With transition-state theory on rev-vdW-DF2//r²SCAN+rVV10, we obtain for the reaction [C5H9O2]* + Ru(EtCp)2 → EtCp* + [C5H9O2]Ru(EtCp) (Ru(EtCp)2 = bis(ethylcyclopentadienyl)ruthenium) at a full inhibitor layer of pivalic acid (bound by tBuCOOH + NH2* → C5H9O2* + NH3; 3.4 per nm²) on amorphous Si3N4 with 4.3 NH2 and 4.3 NH per nm² (1.16 nm² cell, gas at 10 Pa) (remark: not checked against measurements; from a constrained structure, not a true saddle; its edge-sharing tetrahedra may be unusually reactive; one patch of a glass that a learned potential made; other bonds change too; the slab has a lower form; with estimated vibrations) an Arrhenius activation energy Ea with the adsorbed state as initial state, T = 250 °C of 9.11 eV, a common logarithm of the forward reaction rate coefficient (per second, from the adsorbed state) at 250 °C of -74.8 and a log10 of the reaction probability at 250 °C of -88.6.
Calculations on the reaction [C4H10O3P]* + Ru(dmbd)(CO)3 → [C4H10O3P]Ru(dmbd)(CO)2* + CO (Ru(dmbd)(CO)3 = tricarbonyl(2,3-dimethylbutadiene)ruthenium) at a full inhibitor layer of butylphosphonic acid (bound by BuPO3H2 + OH* → PC4H10O3* + H2O; 3.4 per nm²), less one molecule per cell, on OH-terminated amorphous SiO2 (4.1 OH nm⁻²) (1.45 nm² supercell, gas pressure 10 Pa) with transition-state theory on HSE06-D3(BJ)//r²SCAN+rVV10 (remark: not checked against measurements; a higher saddle may lie on the way; an unconfirmed saddle; one patch of a glass that a learned potential made; the reference layer relaxed to a lower form; the slab has a lower form; with estimated vibrations) yield an Arrhenius activation energy Ea with the adsorbed state as initial state, T = 250 °C of 1.79 eV, a common logarithm of the forward reaction rate coefficient (per second, from the adsorbed state) at 250 °C of -3.5, a log10 of the reverse rate constant in s⁻¹ at 250 °C of 9.6 and a log10 of the reaction probability at 250 °C of -14.9.
Calculations on the reaction ZrCl4 → ZrCl3* + Cl* at a full inhibitor layer of butanethiol (bound by BuSH → C4H9* + S* + ½ H2; 2.7 per nm²) on W (110), bare (1.48 nm² supercell, gas pressure 10 Pa) with transition-state theory on optB88-vdW//r²SCAN+rVV10 (remark: not checked against measurements; from a constrained structure, not a true saddle; the inhibitors move aside, over an unknown barrier; the top may be a constrained point on the way into the layer; with estimated vibrations) yield an Arrhenius activation energy Ea with the adsorbed state as initial state, T = 250 °C of 0.81 eV, a common logarithm of the forward reaction rate coefficient (per second, from the adsorbed state) at 250 °C of 5.6, a log10 of the reverse rate constant in s⁻¹ at 250 °C of 8.2 and a lg(rf / s⁻¹) per site, reverse reaction excluded, T = 250 °C of 2.9.